Calculated properties

| compound | symmetry | system | method | remark | result |
|---|---|---|---|---|---|
| TaRhCoZn | I-4m2 | at 10 GPa | HSE | - | DOS within ~0.2 eV of E_F 0.243 states/eV per atom; avg. Fermi velocity v_F 7.251 10⁵ m/s |
| Mn-Al compound MnAl | #221 | (111) in-plane biaxial strain of +2% | r²SCAN | - | V/N 14.5 Å^3/atom |
| Pt-Zn-Ga compound Pt₃ZnGa₂ | #123 | - | PET-OMat-S (machine-learned potential) | without LO-TO splitting | ω_max(Γ) 189 cm-1 |
| W₄Se₅Te₃ | #156 | - | rVV10 | - | V/N 23.2 Å^3/atom |
| Ga₆AsP₃Sb₂ | #1 | - | LDA | doubtful: it includes the strain energy of another functional's geometry | formation energy from the elements -0.26 eV/atom |
| hafnium palladium silicide Hf₂PdSi₂ | #71 | at 4.5 gigapascals | r2SCAN-L | - | DOS within ~0.2 eV of E_F 0.520 states/eV per atom |
| lead cadmium telluride Pb₇CdTe₈ | #47 | - | PET-OMAD-S (machine-learned potential) | - | formation energy from the elements -0.35 eV/atom |
| yttrium copper selenide YCuSe₂ | #156 | - | LDA | - | calculated E_g^dir 1.320 eV |
| Ga3Al2AsSb4 | Imm2 | - | r²SCAN | - | lowest zone-centre optic mode frequency (negative when imaginary) 48.86 cm-1 |
| Ru-Cu-Zn-Cd compound Ru₂Cu₂Zn₃Cd | #69 | (001) in-plane biaxial strain of +2% | HSE | - | DOS within ~0.2 eV of E_F 0.272 states/eV per atom; total energy per atom referenced to zero strain 8.502 meV per atom; mean in-plane stress (negative in compression) 4.593 GPa |
| cesium rubidium nickel oxide Cs₃RbNi₂O₄ | #38 | - | HSE | - | Γ-point frequency of the computational cell's topmost phonon branch 843.8 cm-1; largest local magnetic moment (spin contribution) 1.461 μ_B; mixing enthalpy with respect to I4/mmm Cs₂NiO₂ and I4/mmm Rb₂NiO₂ 6.097 meV per atom |
| Gd₂Co₂Si₅Ge | #38 | - | r²SCAN | - | lowest zone-centre optic mode frequency (negative when imaginary) 90.68 cm-1 |